Simulation summary

* TaI5 adsorbed on the Al-terminated (110) face of Al3Ta after preadsorption of 7.2 CH3 species per nm², 1.4 nm² surface supercell: rev-vdW-DF2 (remark: the layer has a lower arrangement that the search missed) d_max(Ta-I) within the adsorbate 2.72 angstrom